First-principles data

When the reaction [S]* + Mo(CO)6 → [S]Mo(CO)5* + CO at a full inhibitor layer of hexanethiol (bound by HexSH → C6H13* + S* + ½ H2; 2.6 per nm²) on bare Mo(110) surface (1.54 nm² periodic slab model) is calculated with r²SCAN+rVV10 (remark: an unconfirmed saddle), the reacting Mo-S distance at the transition state is 3.14 Å and the reacting Mo-C distance at the transition state is 2.88 Å.